Computed values

| Formula | System | Functional | Remark | Result |
|---|---|---|---|---|
| amorphous ternary oxide containing indium and zinc in a mole ratio of 1 to 2 | 24 In atoms, undefected host, quenched structure no. 6 | r²SCAN | not checked against measurements; a learned potential made the glass | In 1s XPS binding energy shift from the all-In average (initial-state approximation, mean of the 15 sites coordinated to 5 O) 0.05 eV; In 1s XPS binding energy shift from the all-In average (initial-state approximation, mean of the 9 sites coordinated to 6 O) -0.08 eV |
| tungsten interstitial in amorphous Al3O3N | charge state +2, E_F at midgap, averaged over the lowest-energy site of each cell | HSE06 on r²SCAN geometries | not checked against measurements; a learned potential made the glass; the glass settled further in some cells | E_sol (ref. free W atom) -3.16 eV |
| zinc-blende Si0.5Ge0.5 | Vac_Si–Ga_Si, an ordered alloy, charge 0, spin 1/2, about C1 symmetry, nucleus: Ge with 3 Si at 2.42 to 2.51 Å, 3.71 Å from the atom with the most spin | r²SCAN on HSE06 geometries | rough, as it's sensitive to the k-mesh; the isotropic part lacks core polarization | a_iso(⁷³Ge) -21.2 MHz; ⁷³Ge axial hyperfine parameter b (defined by A∥ = a + 2b) -1.45 MHz |
| baddeleyite-type HfO2 (P21/c) containing compensating V_O on 3.12% of the O sublattice and 12.5% La (cation basis) that fills in turn neighboring cation planes whose normal is the polar phase's b axis | supercell of Hf28La4O62, σ_ij = 0 for all components | HSE06 on r²SCAN+rVV10 geometries | not checked against measurements | relative energy with respect to the ferroelectric Pca2_1 phase -36.8 meV per formula unit |